Relaxed structures from a DFT study of interstitial H near the interface of SiO2 on the polar faces of Al0.25Ga0.75N

They can include metastable forms and reference structures, such as a clean host or a free molecule. Learned potentials proposed many of the starting structures, and made any amorphous part.

A periodic cell (Al20Ga59H7N75O73Si33, net moment 1 μB), relaxed in r2SCAN:
267
Lattice="11.4786 0 0 -0.4415 11.4701 0 0.8757 -0.6175 24.9292" pbc="T T T"
N 2.272 8.833 0.436
N 8.473 7.174 0.482
N 4.599 11.05 0.564
N 9.377 4.151 0.664
N 6.22 4.89 0.733
N 3.272 5.712 0.703
N 0.135 6.441 0.684
N 5.402 7.925 0.666
N 7.199 1.896 0.85
N 1.008 3.389 0.83
N 10.729 9.558 0.825
N 7.76 10.314 0.813
N 1.848 0.406 0.852
N 10.349 1.129 0.909
N 4.104 2.695 0.943
Ga 8.008 5.402 1.243
Ga 10.269 7.708 1.221
Ga 4.071 9.29 1.204
Ga 6.768 0.077 1.33
Ga 3.718 0.842 1.289
Ga 11.127 4.694 1.323
Ga 1.894 7.023 1.254
Ga 7.195 8.51 1.295
Al 1.022 10.06 1.276
Al 0.567 1.653 1.444
Ga 8.985 2.387 1.387
Ga 2.757 3.972 1.417
Al 4.995 6.169 1.364
Al 9.458 10.85 1.415
Ga 5.884 3.164 1.486
N 8.002 5.449 3.225
N 1.942 7.013 3.235
N 10.243 7.72 3.195
N 7.125 8.484 3.238
N 4.074 9.225 3.2
N 1.068 9.982 3.185
N 6.74 0.088 3.278
N 3.694 0.854 3.263
N 0.595 1.647 3.304
N 8.941 2.408 3.327
N 2.775 4.001 3.347
N 11.138 4.692 3.265
N 4.974 6.219 3.263
N 9.41 10.796 3.285
N 5.876 3.207 3.396
Ga 10.746 9.502 3.847
Ga 1.917 0.329 3.86
Ga 10.29 1.126 3.907
Ga 7.176 1.874 3.948
Ga 4.088 2.654 3.929
Ga 0.998 3.44 3.932
Ga 9.36 4.212 3.908
Al 6.286 4.977 3.908
Al 3.229 5.752 3.898
Ga 0.134 6.483 3.861
Ga 8.481 7.222 3.874
Al 5.39 7.989 3.854
Al 2.349 8.759 3.865
Ga 7.626 10.275 3.895
Ga 4.539 11.02 3.901
N 1.897 0.343 5.801
N 10.275 1.121 5.836
N 6.285 4.977 5.801
N 3.192 5.766 5.8
N 0.154 6.457 5.831
N 8.479 7.247 5.822
N 5.372 8.031 5.765
N 2.367 8.741 5.785
N 10.73 9.516 5.789
N 7.578 10.313 5.845
N 7.151 1.844 5.882
N 4.074 2.654 5.868
N 0.957 3.454 5.86
N 9.404 4.223 5.852
N 4.556 11.01 5.866
Ga 0.574 1.629 6.442
Ga 8.94 2.407 6.435
Ga 2.744 3.968 6.441
Al 11.144 4.707 6.438
Al 1.891 6.997 6.421
Ga 10.26 7.741 6.432
Al 4.094 9.257 6.442
Ga 1.018 10.027 6.432
Ga 9.384 10.79 6.419
Al 6.724 0.092 6.46
Ga 3.656 0.844 6.462
Ga 5.857 3.191 6.474
Ga 8.039 5.468 6.502
Ga 4.971 6.25 6.493
Ga 7.136 8.511 6.475
N 11.14 4.682 8.321
N 1.889 6.987 8.327
N 9.375 10.787 8.348
N 6.716 0.116 8.352
N 3.62 0.889 8.418
N 0.597 1.591 8.378
N 8.93 2.402 8.353
N 5.819 3.232 8.428
N 2.773 3.934 8.377
N 10.221 7.759 8.368
N 7.091 8.488 8.437
N 4.126 9.234 8.357
N 1.013 10.088 8.382
N 7.988 5.448 8.454
N 5.016 6.247 8.488
Ga 10.261 1.118 8.938
Al 4.07 2.684 8.926
Ga 0.078 6.48 8.93
Al 1.883 0.358 9.006
Ga 7.165 1.915 9.003
Ga 0.991 3.404 9.004
Ga 9.374 4.178 9.006
Ga 3.224 5.702 9.033
Ga 2.327 8.79 8.974
Ga 10.713 9.534 9.012
Ga 7.602 10.289 8.981
Ga 4.522 11.043 8.997
Al 6.277 4.953 9.125
Ga 8.465 7.244 9.09
Al 5.381 8.011 9.128
N 10.251 1.142 10.848
N 4.041 2.718 10.772
N 1.885 0.395 10.918
N 7.216 1.924 10.949
N 0.956 3.342 10.943
N 9.392 4.118 10.922
N 11.589 6.514 10.854
N 2.314 8.739 10.924
N 10.684 9.555 10.946
N 7.61 10.306 10.91
N 3.152 5.739 11.029
N 8.468 7.24 11.039
N 4.492 11.032 10.985
N 6.273 4.93 11.092
N 5.324 8.071 11.102
Al 1.829 6.998 11.203
Ga 3.673 0.954 11.34
Ga 9.376 10.841 11.43
Ga 6.726 0.143 11.519
Al 0.512 1.577 11.502
Al 8.973 2.38 11.539
Ga 11.164 4.697 11.489
Ga 5.776 3.079 11.572
Ga 2.704 3.893 11.646
Ga 8.121 5.41 11.671
Ga 10.269 7.769 11.697
Ga 7.167 8.548 11.667
Al 3.951 9.326 11.657
Ga 0.968 10.062 11.725
Ga 4.937 6.226 11.767
O 5.145 2.058 13.054
O 11.709 1.126 13.157
O 9.231 2.134 13.243
H 2.771 3.752 13.165
O 11.378 5.122 13.239
H 10.413 7.868 13.22
O 6.945 -0.026 13.302
O 3.331 9.584 13.318
O 8.677 5.248 13.394
O 7.361 8.956 13.491
O 5 6.147 13.62
O 9.131 11.045 13.648
Si 10.29 1.129 13.912
Si 7.571 10.48 13.985
Si 10.084 5.209 14.178
Si 5.244 2.21 14.656
H 5.489 9.064 14.717
Si 3.208 9.094 14.829
O 6.423 3.318 14.926
Si 4.218 6.224 15.021
O 3.234 7.52 14.97
O 3.768 2.554 15.225
O 10.193 3.972 15.221
O 3.131 5.051 15.23
O 10.131 6.515 15.181
O 4.85 9.547 15.288
O 5.551 0.831 15.469
O 10.602 1.432 15.474
O 7.158 10.586 15.578
O 1.198 3.154 15.688
Si 2.739 3.617 15.857
O 2.137 9.638 15.906
Si 11.101 2.908 15.996
O 7.85 5.493 15.995
Si 5.639 10.915 16.011
Si 7.211 3.977 16.185
O 5.201 6.434 16.335
Si 9.037 6.615 16.342
O 8.749 8.228 16.585
O 11.05 9.649 16.663
O 8.226 2.893 16.828
Si 1.104 9.421 17.194
O 6.049 4.171 17.306
O 3.011 3.731 17.428
Si 9.604 9.365 17.396
O 5.123 10.637 17.482
O 10.723 3.026 17.58
Si 5.706 5.694 17.725
O 8.703 10.691 17.722
O 9.584 6.144 17.793
O 1.199 7.957 17.927
Si 9.195 2.912 18.143
O 1.538 10.57 18.266
O 7.024 6.243 18.548
O 4.456 5.637 18.732
Si 3.199 4.606 18.753
O 10.048 8.893 18.887
O 9.073 1.544 18.975
O 1.911 5.556 18.96
Si 8.542 5.743 18.972
Si 5.518 -0.418 19.057
Si 8.613 0.008 19.068
O 8.701 4.129 19.111
O 4.595 0.908 19.203
O 7.039 -0.016 19.33
Si 1.476 7.074 19.294
Si 1.784 -0.338 19.788
O 3.483 3.464 19.845
O 4.567 9.722 19.847
O 2.171 1.219 19.961
O 2.685 7.838 20.045
Si 3.651 1.888 20.12
Si 10.101 9.807 20.239
O 11.298 10.88 20.222
O 9.007 6.485 20.323
O 11.676 6.848 20.288
O 8.78 10.71 20.356
Si 3.355 9.125 20.761
O 2.267 10.319 20.829
Si 10.299 7.092 21.097
O 10.216 8.685 21.369
O 4.35 1.928 21.564
O 5.784 -0.253 22.077
O 3.678 8.678 22.29
Si 5.254 1.153 22.627
O 10.161 6.435 22.604
O 6.176 8.619 23.127
O 5.342 4.164 23.225
O 1.562 7.299 23.21
O 11.49 4.239 23.269
O 2.747 4.698 23.317
O 6.454 1.921 23.4
O 10.179 1.904 23.359
O 8.774 4.096 23.353
O 7.41 6.247 23.381
O 8.19 -0.573 23.538
O 1.541 0.875 23.47
O 4.688 6.591 23.515
O 8.757 8.322 23.524
Ga 6.007 10.35 23.514
Si 2.684 8.378 23.559
O 10.326 10.352 23.594
O 4.126 0.621 23.744
Ga 7.016 3.716 23.725
Ga 1.179 5.56 23.664
Si 8.967 6.738 23.672
O 1.969 9.854 23.653
Si 10.198 3.448 23.778
Si 4.197 5.064 23.831
Si 6.153 7.223 23.819
Ga 11.272 0.592 23.862
Si 2.696 -0.068 24.024
Si 8.855 9.85 23.972
H 1.914 2.763 24.734
H 11.552 9.034 24.733
H 8.031 1.255 24.753
H 5.074 2.133 24.861

A periodic cell (Al20Ga59H7N75O73Si33, charge -1), relaxed in r2SCAN:
267
Lattice="11.4786 0 0 -0.4415 11.4701 0 0.8757 -0.6175 24.9292" pbc="T T T"
N 2.301 8.833 0.435
N 8.499 7.17 0.476
N 4.63 11.055 0.577
N 9.407 4.149 0.672
N 6.245 4.887 0.736
N 3.298 5.71 0.711
N 0.163 6.439 0.696
N 5.425 7.925 0.675
N 1.037 3.387 0.839
N 10.758 9.56 0.834
N 7.792 10.32 0.829
N 1.881 0.409 0.857
N 10.379 1.126 0.917
N 7.231 1.897 0.857
N 4.138 2.691 0.943
Ga 8.036 5.401 1.249
Ga 10.297 7.708 1.229
Ga 4.098 9.293 1.213
Ga 6.799 0.078 1.347
Ga 3.749 0.842 1.306
Ga 11.158 4.693 1.336
Ga 1.924 7.026 1.264
Ga 7.225 8.51 1.301
Al 1.055 10.06 1.28
Ga 9.018 2.386 1.403
Ga 2.789 3.967 1.424
Al 5.024 6.167 1.371
Al 9.49 10.85 1.434
Al 0.597 1.65 1.456
Ga 5.915 3.163 1.496
N 8.041 5.447 3.231
N 1.979 7.013 3.243
N 10.281 7.721 3.202
N 7.166 8.483 3.244
N 4.111 9.225 3.209
N 1.106 9.983 3.191
N 6.781 0.086 3.291
N 3.731 0.853 3.273
N 0.63 1.643 3.315
N 8.981 2.402 3.341
N 11.176 4.688 3.275
N 5.013 6.217 3.266
N 9.449 10.795 3.301
N 5.917 3.203 3.403
N 2.812 3.997 3.351
Ga 1.955 0.328 3.878
Ga 10.33 1.122 3.936
Ga 4.127 2.653 3.944
Ga 1.036 3.435 3.949
Ga 9.398 4.208 3.925
Al 6.326 4.975 3.918
Al 3.269 5.748 3.904
Ga 0.17 6.481 3.873
Ga 8.522 7.222 3.891
Al 5.43 7.987 3.862
Al 2.386 8.76 3.878
Ga 10.786 9.503 3.865
Ga 7.667 10.272 3.918
Ga 4.58 11.022 3.916
Ga 7.217 1.871 3.969
N 1.943 0.345 5.817
N 6.333 4.974 5.805
N 3.241 5.76 5.797
N 0.197 6.452 5.837
N 8.534 7.249 5.836
N 5.42 8.03 5.766
N 2.408 8.742 5.796
N 10.78 9.519 5.805
N 10.324 1.112 5.864
N 7.2 1.836 5.898
N 4.119 2.653 5.875
N 1.001 3.447 5.874
N 9.45 4.215 5.864
N 7.629 10.31 5.866
N 4.606 11.014 5.873
Al 1.939 6.985 6.422
Al 4.146 9.26 6.445
Al 6.774 0.085 6.493
Ga 3.705 0.845 6.481
Ga 0.621 1.626 6.481
Ga 8.988 2.401 6.467
Ga 5.905 3.187 6.488
Ga 2.789 3.968 6.461
Al 11.19 4.701 6.457
Ga 8.087 5.466 6.517
Ga 5.018 6.25 6.507
Ga 10.316 7.746 6.458
Ga 7.182 8.507 6.501
Ga 1.062 10.036 6.457
Ga 9.432 10.781 6.465
N 11.191 4.677 8.334
N 1.948 6.964 8.313
N 4.176 9.245 8.345
N 6.77 0.1 8.383
N 3.674 0.893 8.428
N 0.652 1.583 8.418
N 8.986 2.39 8.381
N 5.873 3.221 8.43
N 2.82 3.93 8.387
N 10.303 7.776 8.393
N 7.14 8.476 8.45
N 1.072 10.105 8.415
N 9.435 10.769 8.397
N 8.046 5.447 8.455
N 5.075 6.25 8.482
Al 4.121 2.684 8.942
Ga 2.385 8.762 8.916
Ga 10.312 1.104 8.995
Ga 7.216 1.903 9.033
Ga 1.041 3.404 9.044
Ga 9.423 4.178 9.036
Ga 0.142 6.469 8.951
Ga 7.656 10.258 9.05
Ga 4.565 11.049 9.031
Al 1.96 0.378 9.054
Al 6.33 4.949 9.131
Ga 3.301 5.692 9.07
Ga 8.534 7.247 9.102
Ga 10.785 9.542 9.079
Al 5.419 8.02 9.156
N 4.084 2.737 10.773
N 2.343 8.702 10.846
N 10.302 1.117 10.9
N 9.44 4.118 10.938
N 0.196 6.489 10.87
N 1.988 0.403 11.002
N 7.264 1.894 10.977
N 1.003 3.322 10.977
N 3.258 5.735 11.035
N 8.615 7.244 11.011
N 7.679 10.229 10.962
N 4.524 11.049 11.017
N 6.342 4.885 11.056
N 5.289 8.137 11.079
N 10.832 9.594 11.074
Al 1.923 6.949 11.202
Ga 6.806 0.078 11.526
Ga 3.801 1.023 11.512
Ga 11.207 4.681 11.525
Ga 9.406 10.815 11.535
Al 0.556 1.562 11.571
Al 9.022 2.387 11.565
Ga 5.828 3.076 11.554
Al 3.936 9.349 11.614
Ga 1.175 10.063 11.571
Ga 2.772 3.934 11.665
Ga 8.145 5.45 11.693
Ga 10.365 7.744 11.723
Ga 7.186 8.357 11.842
Ga 5.183 6.275 11.933
H 6.722 6.842 12.676
O 5.047 1.996 13.029
O 2.666 9.763 13.105
O 11.742 1.034 13.212
H 2.73 3.749 13.178
H 10.591 7.857 13.237
O 6.957 0.007 13.311
O 9.329 2.192 13.262
O 11.42 5.127 13.275
O 8.73 5.203 13.39
O 7.6 9.002 13.525
O 4.734 5.813 13.681
O 9.108 11.103 13.766
Si 10.311 1.136 13.966
Si 7.524 10.494 14.069
Si 10.113 5.233 14.197
Si 5.187 2.314 14.628
O 3.257 7.712 14.627
Si 3.006 9.297 14.668
O 6.403 3.413 14.752
O 4.404 10.053 14.898
Si 4.024 6.326 15.014
O 3.737 2.822 15.134
O 10.095 6.57 15.164
O 10.189 4.041 15.285
O 2.833 5.292 15.436
O 10.598 1.474 15.523
O 5.538 1.053 15.569
O 6.918 10.571 15.59
O 1.15 3.18 15.764
O 1.899 9.577 15.822
Si 5.354 10.958 15.845
Si 2.658 3.749 15.89
O 7.735 5.614 15.879
Si 7.118 4.092 16.044
Si 11.055 2.95 16.06
O 4.985 6.588 16.349
Si 8.941 6.681 16.268
O 8.633 8.279 16.521
O 10.925 9.667 16.645
O 8.129 3.034 16.74
O 5.914 4.281 17.122
Si 0.974 9.406 17.156
Si 9.475 9.403 17.344
O 4.846 10.593 17.334
O 2.994 3.687 17.456
O 10.601 3.051 17.627
O 8.625 10.76 17.634
Si 5.561 5.767 17.656
O 9.445 6.181 17.732
O 1.077 7.942 17.899
Si 9.036 2.977 18.091
O 1.434 10.541 18.245
O 6.891 6.294 18.482
O 4.38 5.609 18.743
Si 3.12 4.587 18.77
O 9.877 8.916 18.844
Si 5.346 -0.447 18.888
O 8.824 1.599 18.891
O 1.815 5.532 18.942
Si 8.402 5.794 18.911
Si 8.455 0.038 18.958
O 4.481 0.915 19.115
O 8.544 4.181 19.077
O 6.882 -0.097 19.158
Si 1.375 7.058 19.253
Si 1.674 -0.374 19.769
O 4.415 9.741 19.776
O 3.361 3.448 19.883
O 2.099 1.171 19.988
O 2.599 7.795 20.009
Si 3.577 1.861 20.095
O 11.565 6.881 20.245
Si 9.945 9.847 20.18
O 11.172 10.89 20.176
O 8.885 6.519 20.272
O 8.641 10.78 20.269
Si 3.252 9.098 20.71
O 2.113 10.242 20.82
Si 10.18 7.127 21.037
O 10.055 8.721 21.316
O 4.352 1.882 21.508
O 5.8 -0.271 22.077
O 3.645 8.652 22.229
O 10.101 6.452 22.542
Si 5.264 1.144 22.592
O 6.156 8.627 23.144
O 5.353 4.166 23.229
O 1.557 7.309 23.23
O 11.484 4.277 23.269
O 2.759 4.698 23.332
O 6.464 1.922 23.362
O 10.217 1.91 23.362
O 8.786 4.089 23.365
O 7.407 6.247 23.386
O 8.215 -0.57 23.55
O 1.563 0.874 23.481
O 4.691 6.595 23.525
Si 2.703 8.376 23.543
Ga 6.029 10.363 23.523
O 8.744 8.325 23.555
O 10.349 10.346 23.597
O 4.145 0.639 23.732
Ga 7.027 3.706 23.724
Ga 1.197 5.568 23.675
Si 8.964 6.739 23.666
O 2.011 9.86 23.66
Si 10.217 3.454 23.785
Si 4.211 5.064 23.841
Si 6.157 7.228 23.83
Ga 11.296 0.587 23.871
Si 2.727 -0.061 24.029
Si 8.878 9.853 23.987
H 1.943 2.758 24.743
H 11.579 9.036 24.742
H 8.068 1.251 24.761
H 5.103 2.119 24.859

A periodic cell (Al20Ga59H7N75O73Si33, charge +1), relaxed in r2SCAN:
267
Lattice="11.4786 0 0 -0.4415 11.4701 0 0.8757 -0.6175 24.9292" pbc="T T T"
N 2.287 8.837 0.448
N 8.48 7.178 0.504
N 4.611 11.059 0.585
N 9.39 4.157 0.685
N 6.23 4.893 0.749
N 3.284 5.716 0.721
N 0.147 6.446 0.704
N 5.41 7.931 0.687
N 1.022 3.393 0.849
N 10.742 9.561 0.845
N 7.77 10.324 0.844
N 1.864 0.411 0.869
N 10.362 1.134 0.932
N 7.212 1.903 0.869
N 4.119 2.697 0.957
Ga 10.28 7.711 1.232
Ga 4.082 9.298 1.212
Ga 6.779 0.084 1.346
Ga 3.731 0.847 1.301
Ga 11.142 4.699 1.335
Ga 8.018 5.404 1.256
Ga 1.908 7.03 1.263
Ga 7.205 8.517 1.309
Al 1.039 10.063 1.28
Ga 9 2.392 1.403
Ga 2.773 3.975 1.426
Al 5.008 6.173 1.376
Al 9.473 10.855 1.431
Al 0.581 1.656 1.457
Ga 5.897 3.169 1.499
N 8.022 5.449 3.247
N 10.262 7.721 3.214
N 4.094 9.226 3.222
N 1.088 9.984 3.201
N 6.761 0.09 3.301
N 3.713 0.856 3.283
N 0.614 1.647 3.323
N 8.961 2.407 3.35
N 11.157 4.691 3.285
N 4.994 6.219 3.281
N 1.96 7.013 3.257
N 7.146 8.486 3.26
N 9.432 10.796 3.307
N 5.896 3.207 3.415
N 2.795 3.999 3.364
Ga 1.937 0.329 3.869
Ga 10.31 1.125 3.921
Ga 4.108 2.654 3.939
Ga 1.018 3.438 3.941
Ga 9.38 4.212 3.919
Al 6.307 4.977 3.918
Al 3.25 5.75 3.905
Ga 0.152 6.482 3.868
Ga 8.502 7.223 3.887
Al 5.411 7.989 3.86
Al 2.369 8.76 3.875
Ga 10.768 9.502 3.854
Ga 7.649 10.275 3.907
Ga 4.559 11.022 3.908
Ga 7.197 1.875 3.961
N 1.923 0.341 5.823
N 6.312 4.974 5.821
N 3.22 5.757 5.817
N 8.509 7.246 5.847
N 5.402 8.027 5.78
N 2.39 8.737 5.809
N 10.757 9.512 5.807
N 10.303 1.114 5.86
N 7.177 1.841 5.903
N 4.1 2.65 5.888
N 0.982 3.448 5.878
N 9.429 4.217 5.872
N 0.173 6.452 5.852
N 7.609 10.31 5.87
N 4.584 11.009 5.884
Ga 8.967 2.401 6.446
Ga 2.767 3.958 6.449
Al 11.169 4.698 6.448
Al 1.912 6.983 6.415
Ga 10.289 7.742 6.447
Al 4.127 9.255 6.437
Ga 1.039 10.028 6.435
Ga 9.416 10.783 6.435
Al 6.753 0.088 6.47
Ga 3.685 0.841 6.467
Ga 0.598 1.627 6.456
Ga 5.884 3.186 6.48
Ga 8.069 5.464 6.509
Ga 4.999 6.248 6.492
Ga 7.165 8.509 6.485
N 11.17 4.666 8.339
N 1.916 6.958 8.33
N 6.749 0.106 8.372
N 3.654 0.883 8.439
N 0.628 1.584 8.406
N 8.963 2.389 8.37
N 5.85 3.226 8.447
N 2.797 3.918 8.398
N 10.26 7.767 8.401
N 4.164 9.228 8.359
N 1.045 10.085 8.407
N 9.421 10.77 8.378
N 8.024 5.444 8.472
N 5.05 6.246 8.511
N 7.122 8.483 8.461
Al 4.104 2.676 8.936
Ga 0.098 6.461 8.934
Ga 2.365 8.763 8.9
Al 1.921 0.361 9.003
Ga 10.29 1.104 8.961
Ga 7.198 1.906 9.01
Ga 1.016 3.391 9.031
Ga 9.404 4.164 9.013
Ga 3.259 5.683 9.012
Ga 7.646 10.284 8.994
Ga 4.554 11.035 8.999
Al 6.315 4.944 9.117
Ga 8.501 7.241 9.098
Al 5.414 8.015 9.128
Ga 10.752 9.533 9.052
N 4.07 2.71 10.791
N 2.344 8.691 10.844
N 10.28 1.121 10.87
N 9.42 4.105 10.933
N 0.14 6.485 10.863
N 7.673 10.292 10.918
N 1.937 0.37 10.957
N 7.246 1.911 10.96
N 0.985 3.309 10.989
N 3.196 5.723 11.039
N 8.521 7.245 11.048
N 4.517 11.012 11.004
N 6.306 4.928 11.111
N 10.792 9.571 11.06
Al 1.857 6.958 11.161
N 5.33 8.079 11.159
Ga 3.733 0.952 11.364
Ga 6.776 0.118 11.518
Al 0.523 1.539 11.548
Ga 11.186 4.671 11.521
Ga 1.132 10.036 11.52
Ga 9.413 10.838 11.529
Al 9.006 2.367 11.554
Ga 5.818 3.062 11.579
Ga 2.735 3.875 11.668
Ga 8.172 5.413 11.658
Ga 4.974 6.225 11.666
Ga 10.319 7.739 11.741
Ga 7.222 8.552 11.695
Al 3.917 9.337 11.666
O 5.184 2.135 13.1
O 2.71 9.711 13.112
O 11.705 0.955 13.169
O 9.303 2.148 13.25
H 2.808 3.827 13.191
O 6.921 -0.056 13.289
O 11.329 5.152 13.259
H 10.52 7.861 13.255
O 8.625 5.273 13.408
O 7.495 8.926 13.472
O 9.074 11.053 13.739
O 5.115 5.985 13.763
Si 10.294 1.096 13.958
H 5.784 5.3 13.972
Si 7.488 10.431 14.045
Si 10.036 5.252 14.202
O 3.517 7.768 14.601
Si 5.246 2.386 14.695
Si 3.062 9.334 14.691
O 6.34 3.628 14.871
O 4.357 10.236 14.939
Si 4.167 6.405 15.138
O 3.75 2.789 15.178
O 10.134 4.021 15.241
O 10.076 6.569 15.183
O 3.004 5.303 15.276
O 10.649 1.488 15.487
O 5.716 1.153 15.615
O 6.924 10.523 15.572
O 1.162 3.302 15.707
O 1.917 9.462 15.82
Si 2.693 3.798 15.864
Si 5.403 11.032 15.887
Si 11.071 2.982 16.018
O 7.754 5.644 15.981
Si 7.154 4.129 16.202
Si 8.973 6.716 16.338
O 5.083 6.582 16.465
O 8.655 8.31 16.546
O 10.949 9.676 16.67
O 8.16 3.02 16.787
Si 0.994 9.387 17.179
O 5.986 4.291 17.317
O 3.024 3.866 17.417
Si 9.499 9.43 17.383
O 4.921 10.649 17.37
O 10.653 3.08 17.589
O 8.645 10.785 17.66
Si 5.631 5.783 17.83
O 9.503 6.229 17.789
O 1.08 7.933 17.933
Si 9.111 2.985 18.124
O 1.489 10.537 18.23
O 6.963 6.332 18.602
Si 3.14 4.642 18.812
O 4.402 5.672 18.85
Si 5.406 -0.414 18.938
O 8.929 1.616 18.932
O 9.888 8.923 18.876
Si 8.508 0.066 19.005
O 1.832 5.563 19.003
Si 8.488 5.818 18.988
O 4.516 0.931 19.145
O 8.627 4.202 19.093
O 6.934 -0.028 19.203
Si 1.403 7.091 19.31
Si 1.716 -0.36 19.754
O 3.389 3.448 19.846
O 4.483 9.754 19.795
O 2.11 1.195 19.947
O 2.642 7.844 20.014
Si 3.588 1.87 20.106
Si 9.984 9.854 20.213
O 11.219 10.882 20.161
O 11.617 6.914 20.322
O 8.687 10.796 20.307
O 8.959 6.519 20.351
Si 3.303 9.136 20.73
O 2.177 10.296 20.816
Si 10.238 7.152 21.12
O 10.097 8.747 21.362
O 4.321 1.904 21.537
O 5.784 -0.25 22.081
O 3.657 8.681 22.253
Si 5.245 1.159 22.61
O 10.146 6.477 22.619
O 5.348 4.184 23.233
O 1.565 7.308 23.228
O 6.154 8.634 23.152
O 11.485 4.263 23.284
O 2.75 4.7 23.341
O 6.444 1.935 23.384
O 10.186 1.912 23.383
O 8.779 4.11 23.378
O 7.403 6.254 23.4
O 1.546 0.88 23.494
O 4.678 6.607 23.537
Ga 6.012 10.37 23.52
O 8.197 -0.56 23.566
O 8.731 8.331 23.569
Si 2.698 8.382 23.551
O 10.334 10.352 23.627
O 4.131 0.638 23.75
Ga 7.018 3.719 23.729
Ga 1.185 5.571 23.676
Si 8.957 6.747 23.696
O 1.99 9.86 23.672
Si 10.204 3.459 23.794
Si 4.2 5.074 23.846
Si 6.149 7.235 23.836
Ga 11.278 0.596 23.879
Si 2.708 -0.059 24.036
Si 8.858 9.86 24
H 8.05 1.258 24.772
H 1.928 2.765 24.753
H 11.564 9.037 24.753
H 5.09 2.128 24.873
